Computed values

At the DFT (r2SCAN) level, TaMoN (space group P4/nmm) (-2.25% biaxial strain in the (110) plane, other dimensions held) shows a mean distance to the nearest neighbour of 2.154 Å, a shortest distance from Ta to its first shell of neighbours of 2.156 Å and a longest distance from Ta to its first shell of neighbours of 2.213 Å. According to MACE-MPA-0+D3(BJ) (machine-learned potential), GeSi2O6 (space group C222) (+1.5% biaxial strain in the (001) plane) has a volume of 14.8 Å³/atom. According to DFT (PBE), Al2GaN3 (space group #8) has a volume of 11.0 Å³/atom. According to PBE+D3(BJ), InVN2Cl2 (space group #8) ((100)-plane biaxial strain: -2%) has an energy relative to the unstrained cell of 6.152 meV/atom and a mean in-plane stress, positive in tension of -2.553 GPa. At the DFT (LDA) level, Hf2ZrTiS2Se6 (space group #8) ((100)-plane biaxial strain: -1.5%) shows a computed band gap of 0.00 eV. According to PET-OMAD-S (machine-learned potential), Ba2TiSnO6 (space group #123) has a volume of 13.3 Å³/atom. According to GW (G0W0 from PBE), In2AlN3 (space group #119) has a computed smallest direct gap of 0.939 eV. At the DFT (PBEsol) level, SnSiO4 (space group #4) shows an energy of formation of -2.11 eV/atom.